Computed values

| Crystal | Space group | Theory | Formation energy [eV per atom] |
|---|---|---|---|
| BaSb2 | Pa-3 | PBE+D3(BJ) | -0.16 |
| Ti3Fe3Sn2 | P-6m2 | DFT-PBEsol | -0.14 |